Simulation summary

Formula & Symmetry & System & Theory & Remark & Result \\
\hline
Ni$_{16}$Ti$_{7}$SnO$_{32}$ & P$\bar{4}$3m, no. 215 & - & HSE06 & - & heat of formation -2.14 eV/atom \\
Fe$_{7}$Ti$_{3}$O$_{15}$ & P$\bar{1}$, no. 2 & - & r2SCAN+U & - & theoretical density 4.93 g/cm³; formation energy ΔE$_{cp}$ relative to the most competing phases 5 meV per atom \\
Cu8InSn3S12 & P1 & - & B3LYP & - & theoretical band gap 0.00 eV \\
Sb$_{2}$TeSe$_{2}$ & R$\bar{3}$m, no. 166 & - & G0W0@r2SCAN (with r2SCAN's spin-orbit coupling added) & - & theoretical spin-orbit-corrected G0W0 minimum direct gap 0.40 eV; smallest vertical gap minus band gap by single-shot GW including spin-orbit effects 0.00 eV \\
AcBiO3 & P21/c & - & r2SCAN+rVV10, harmonic & - & r2SCAN-calculated lowest optical vibrational frequency at Γ (minus sign for imaginary modes) -29 1/cm; r2SCAN frequency of the highest-lying Γ phonon before the LO-TO correction 588 1/cm; DFT (r2SCAN) frequency of the lowest-lying period-doubling lattice mode (imaginary taken as negative) -67 1/cm; r2SCAN most negative phonon frequency (0 if no imaginary modes) -67 1/cm; phonon cutoff frequency from r2SCAN 599 1/cm \\
Ba$_{2}$CaO$_{3}$ & P$\bar{3}$m1, no. 164 & - & r2SCAN (on a learned potential's structures, which DFT didn't relax again where its forces were small, with any size correction from that potential's own relaxations) & - & diffusion barrier of interstitial hydrogen along the most favourable path 0.366 eV \\
TiWO$_{4}$ & P2/m, no. 10 & - & r2SCAN+U & - & theoretical density 7.41 g/cm³; formation energy ΔE$_{cp}$ relative to the most competing phases 13 meV per atom \\
BaSnCl$_{2}$F$_{2}$ (112) & P4mm, no. 99 & - & r2SCAN & perhaps lowered by a distortion & surface energy γ 0.26 J m-2 \\
Na$_{2}$Cu$_{2}$ThTe$_{4}$ & C2/m, no. 12 & - & r2SCAN & - & magnetic moment per atom 0.00 μ_B/atom \\
CaLaGa & P6$_{3}$/mmc, no. 194 & - & r2SCAN & - & shear modulus G 29 GPa; Young's modulus 70 GPa \\
CaPtCu & Imma, no. 74 & - & PBEsol & - & shear modulus G 51 GPa; Young's modulus 133 GPa \\
RbAgHfTe$_{3}$ & P2$_{1}$/m, no. 11 & - & r2SCAN & - & heat of formation -0.93 eV/atom \\
hcp Al & - & - & r2SCAN & - & heat of formation 0.04 eV/atom \\
Sc$_{5}$CuIn$_{3}$ (21$\bar{3}$2) & P6$_{3}$/mcm, no. 193 & - & r2SCAN+rVV10 & - & surface energy γ 1.47 J m-2 \\
V2Cu3Sb4 & P63/mmc & (21-30) surface & r2SCAN & - & E$_{vac}$ − E$_{F}$ 4.67 eV \\
TmFe2Al & P63/mmc & - & r2SCAN & - & theoretical density 8.02 g/cm³; formation energy ΔE$_{cp}$ relative to the most competing phases 25 meV per atom; electronic density of states at the Fermi level N(E$_{F}$) 0.79 per eV per atom \\